Simulation summary

At the r2SCAN+U level, CsGaNpBr₆ (space group P312) shows an average Bader volume of Cs of 41.3 Å³, an average Bader volume of Ga of 24.1 Å³, an average Bader volume of Np of 19.8 Å³ and an average Bader volume of Br of 42.6 Å³.